Cu(111) (clean surface), reaction HfCp(NMe2)3 → C11H22HfN3* + H* (by C-H scission; HfCp(NMe2)3 = (cyclopentadienyl)tris(dimethylamido)hafnium) at a full inhibitor layer of hexafluoroacetylacetone (enol) (bound by Hhfac → C5HO2F6* + ½ H2; 2.7 per nm²), 1.48 nm² surface unit cell, gas-phase pressure of 10 Pa by transition-state theory on r2SCAN+rVV10 (remark: not checked against measurements; a product has no bond to the surface, and might desorb; an unconfirmed saddle; the inhibitors move aside, over an unknown barrier; with estimated vibrations) -> log10 of the reverse rate constant in s⁻¹ (250 °C) 3.7